DFT results

1. monoclinic BaSbAs2 (C2/m): r2SCAN meta-GGA N(E) within ~0.4 eV of EF 0.091 states/eV per atom
2. orthorhombic AlNi3Ru2Si4 (Cmmm): r2SCAN meta-GGA average volume per atom 12 Å³ per atom
3. MgSnSb (P1): DFT (PBEsol) calculated E_LUMO − E_HOMO 0.000 eV
4. orthorhombic Co4RbKSe4 (Cmmm): DFT-LDA (remark: doubtful: it includes the strain energy of another functional's geometry) formation energy -0.5 eV per atom
5. Ba2InGa3Ge4 (P-4m2): DFT (PBEsol) N(E) within ~0.4 eV of EF 0.349 states/eV per atom
6. cubic In2Sc6N(1 1 1) surface (Fm-3m), film 20.6 angstroms in thickness: r2SCAN meta-GGA surface energy σ 1.3 J m-2
7. Ba2BiNbO6 (R3), neutral Nb-on-Ba antisite (site 1 of 2), 30-atom cell, from the pure elements: DFT (PBEsol) (remark: doubtful: the cells may differ in a second way, such as a distortion that only some of them made, so their differences needn't come from the stated change) formation energy E_f 2.1 eV
8. C15 Pt2Yb, neutral platinum vacancy (V_Pt), supercell of 24 atoms: v2-sregTM (remark: doubtful) N(E) within ~0.4 eV of EF 0.585 states/eV per atom
9. tetragonal Pt5PdYb2 (I4/mmm): PET-OMat-S (machine-learned potential) average volume per atom 17 Å³ per atom
10. In2S3 (R-3c), (11-20) surface, 6.6 Å film: optPBE-vdW electron affinity 5.6 eV
11. Mg9AgIn2 (P4/mmm), Hg substituting for In, 1 in 8: r2SCAN meta-GGA N(E) within ~0.4 eV of EF 0.382 states/eV per atom
12. rhombohedral Ru(11-20) surface (R-3m), film 4.0 angstroms in thickness: AM05 (remark: doubtful: it includes the strain energy of another functional's geometry) surface energy σ 3.6 J m-2
13. monoclinic Ga2CoMg(0 1 0) surface (P21/c), film 7.1 angstroms in thickness: r2SCAN meta-GGA (remark: doubtful: the average over energy may be far from the value at the Fermi level itself, and can even change the other way) N(E) within ~0.2 eV of EF 0.586 states/eV per atom
14. hexagonal Al3Ni2CoZr3(10-10) surface (P-62m), film 17.6 angstroms in thickness: DFT (PBEsol) work function 3.8 eV
15. KCrS2O8 (P-3): r²SCAN+rVV10 largest local magnetic moment (spin contribution) 2.563 Bohr magnetons
16. Hf4NbC5 (I4/m), W substituting for Nb, 1 in 4: vdW-DF3-opt1 N(E) within ~0.4 eV of EF 0.240 states/eV per atom